trigonal NbYTlO2 (space group P-3m1); r2SCAN (remark: the magnetic order is undecided); maximum atomic magnetic moment μ_max 0.22 Bohr magnetons; net magnetization 0.06 T; absolute spin polarisation at the Fermi level 44 %; energy by which FM order is favored over the best competing order 0.0 meV per magnetic atom
beta-FeSe (space group P4/nmm); r2SCAN+rVV10; ΔHf -0.4 eV atom⁻¹; vs expt.: formation enthalpy = -75.3 kJ/mol (298 K)
tetragonal ZnAgBaO3 (space group P4/nmm); r2SCAN; volume per atom 17 A^3/atom
tetragonal FeMnMo (110) (space group P4_122); r2SCAN; surface energy σ 2.6 J/m2
hexagonal Co2Fe3Dy (space group P6/mmm), compare: mixture; PBEsol (remark: 4f moments left out); maximum local magnetic moment (PBEsol) 2.36 Bohr magnetons
monoclinic Zr2Co2YLi3N6 (space group Cm); r2SCAN; net magnetization 0.0 μB per atom
LaAu3Zn5 (space group P4/mmm); r2SCAN; ΔHf -0.4 eV atom⁻¹
monoclinic WAlAuO6 (space group C2), ISPIN = 1; r2SCAN; calculated minimum vertical gap between the valence and conduction bands 1.52 eV
orthorhombic OsFeY (space group Cmcm); r2SCAN; net magnetization 0.8 μB per atom
monoclinic La2Ba3Sb4 (space group P2_1/c); r2SCAN; volume per atom 38 A^3/atom
trigonal CuY3O5 (space group P31m); r2SCAN; ΔHf -3.2 eV atom⁻¹
triclinic NiYBaO4 (space group P-1); r2SCAN+U (remark: the magnetic order is undecided); net magnetization 0.1 μB per atom
monoclinic Ca5P3 (130) (space group C2/m); r2SCAN+rVV10; E_vac − EF 2.8 eV
Er2Mn3Co4B6 (space group R-3m); r2SCAN; volume per atom 11 A^3/atom
orthorhombic GaIn2Hf3 (space group Pmm2); r2SCAN; net magnetization 0.0 μB per atom
rhombohedral V5Mg11O16 (space group R-3m); r2SCAN+U; maximum atomic magnetic moment μ_max 2.20 Bohr magnetons; net magnetization 0.00 T; energy by which FM order is favored over the best competing order -257 meV per magnetic atom
rhombohedral FeSiP3O11 (space group R-3c); r2SCAN+U; net magnetization 0.0 μB per atom
chalcopyrite FeCuS2 (001); r2SCAN (remark: may be polar); surface energy σ 0.8 J/m2
monoclinic Fe2O5As (space group C2/c); HSE06; volume per atom 12 A^3/atom
orthorhombic SnGaAg3O5 (space group Cmc2_1); r2SCAN+rVV10; ΔHf -1.2 eV atom⁻¹
orthorhombic Sc3Si4Bi3 (space group Pmm2); r2SCAN+rVV10; volume per atom 22 A^3/atom
hexagonal BiAgBa (space group P6_3/mmc); r2SCAN+rVV10; ΔHf -0.8 eV atom⁻¹
monoclinic C5H4 (110) (space group Cm); r2SCAN+rVV10; surface energy σ 0.1 J/m2
orthorhombic Au2SrBaAs2 (space group Pmma); r2SCAN+rVV10; ΔHf -1.1 eV atom⁻¹
cubic ZrCa6Si4 (space group P-43m); diffusion Monte Carlo on cohesion (with LDA's fixed nodes); DMC atomization energy per atom 3.48 eV atom⁻¹
orthorhombic BiZn (space group Pbca), ISPIN = 1; r2SCAN+rVV10; D_calc 8.62 g cm⁻³; cohesive energy Ec 2.01 eV atom⁻¹; DOS at the Fermi level 0.044 per eV per atom
trigonal Mo3N4 (space group P-3m1); r2SCAN; net magnetization 0.0 μB per atom
trigonal VMnSe3F (space group P3m1); r2SCAN+rVV10; D_calc 5.26 g cm⁻³; E_hull (compound itself excluded from the hull) 47 meV atom⁻¹; cohesive energy Ec 4.21 eV atom⁻¹; DOS at the Fermi level 0.37 per eV per atom
orthorhombic MnLaF6 (space group Cmcm); r2SCAN+U; net magnetization 0.0 μB per atom
La5AsP3 (space group Cm); HSE06; calculated E_gap 0.0 eV
TaBeB (space group I41md); r2SCAN; shear strain corresponding to the ideal shear strength 25 %; (001)[100] ideal shear strength 47.0 GPa
monoclinic Os3Mn2La3O14 (space group C2); r2SCAN+U; volume per atom 13 A^3/atom